Computed values

Formula & Case & Method & Remark & q (E_VBM ≤ EF ≤ E_CBM, GaN) [e] \\
\hline
H interstitial near where Si3N4 meets the (1-100) face of GaN & 1.3 Å from interface 2 in a-Si3N4, bonded to 1 N for q = +1 and to 1 Si for q = -1 & r²SCAN & one site in one model; shallow levels aren't counted; its depth differs with its charge & 1 \\
Ga on Al's site near the interface of Al2O3 on GaN(0001) & 2.2 Å into the amorphous Al2O3 from interface 1, the Ga face, (0001), of GaN against Al2O3, at a site bonded to 5 O & TASK & one site in one model; shallow levels aren't counted; includes a wider rearrangement of the stack & 0.00 \\